DFT results

Q: What does diffusion Monte Carlo on cohesion (with LDA's fixed nodes, against r2SCAN+rVV10) give for ReO3-type scandium fluoride?
A: The diffusion Monte Carlo correction to the cohesive energy is -0.07 eV per atom.

Task: estimate the diffusion Monte Carlo on cohesion (with LDA's fixed nodes) result for LiTeO2Br [P21/m].
Answer: diffusion Monte Carlo cohesive energy 3.43 eV per atom

Task: estimate the r2SCAN meta-GGA result for Al2ZrGe [I-4m2, no. 119].
Answer: bulk modulus B 110 GPa

Q: What does r2SCAN+U give for VNaK2OF5 [I4mm, no. 107] (remark: the magnetic order is undecided)?
A: The total magnetic moment per atom is 0.10 μB per atom.

Task: estimate the HSE06 hybrid DFT result for Ba3In2WO9 [P-3m1].
Answer: computed lowest direct bandgap 3.86 eV

Task: estimate the r2SCAN meta-GGA result for PdTi [P4/nmm, no. 129] (nonmagnetic calculation).
Answer: G-modulus 51 GPa and Young's modulus (Y) 138 GPa

Task: estimate the HSE06 hybrid DFT result for Na6OTe2 [P-3m1, no. 164].
Answer: computed lowest direct bandgap 2.46 eV

Q: What does r2SCAN meta-GGA give for InIrO4 [P21/c]?
A: The G-modulus is 85 GPa and the Young's modulus (Y) is 224 GPa.